Computed values

crystal & case & theory & remark & Bader partial charge on the reacting Cu atom in the transition-state structure [e] & Bader partial charge on the reacting Hf atom in the transition-state structure [e] & Bader partial charge on the reacting Cl atom in the transition-state structure [e] \\
\hline
clean copper (111) surface & reaction HfCl4 → HfCl3* + Cl* at a full inhibitor layer of diethyl disulfide (bound by Et2S2 → 2 C2H5S*; 2.7 per nm²), 1.48 nm² cell & r2SCAN+rVV10 & an unconfirmed saddle; the inhibitors move aside, over an unknown barrier & 0.01 & 2.35 & -0.58 \\